Computed values

monoclinic SnZnAg₂Te₃S (space group Cm, No. 8) was studied in HSEsol, where its cell volume per atom equals 28.6 Å³ per atom. Within r2SCAN+U+rVV10, monoclinic MnLiI₃ (space group C2/m, No. 12) is found to have a cell volume per atom of 35.6 Å³ per atom. Within HSE06+D3, Ag2GeTe2S (space group Cmc21) is found to have a cell volume per atom of 26.5 Å³ per atom. pyrochlore Ti₂Tm₂O₇ was studied in r2SCAN, where its cell volume per atom equals 11.3 Å³ per atom. monoclinic Ti₈CN₂ (space group C2/m, No. 12) was studied in r2SCAN, where its cell volume per atom equals 13.6 Å³ per atom. Within r2SCAN, monoclinic HfLi₂O₃ (space group C2/c, No. 15) is found to have a cell volume per atom of 9.9 Å³ per atom. cubic ordered Mg₀.₂₅Hg₀.₇₅Se (space group P4̄3m, No. 215) was studied in HSE06, where its cell volume per atom equals 28.6 Å³ per atom. Within r2SCAN+U, monoclinic Mo₁₆ScY₁₅O₄₈ (space group Cm, No. 8) is found to have a cell volume per atom of 12.3 Å³ per atom.